Calculated properties

| Formula | Space group | System | Theory | Remark | Isotropic ⁶⁹Ga hyperfine coupling a [MHz] | Axial ⁶⁹Ga hyperfine coupling b (A∥ = a + 2b) [MHz] |
|---|---|---|---|---|---|---|
| wurtzite GaN | P63mc | vacancy of Ga next to a vacancy of N, charge -1, spin 1/2, about C1 symmetry, nucleus: Ga with 4 N at 1.85 to 1.98 Å, 3.87 Å from the atom with the most spin | DD-PBE0 on HSE06 geometries | the isotropic part lacks core polarization | -8.59 | 0.28 |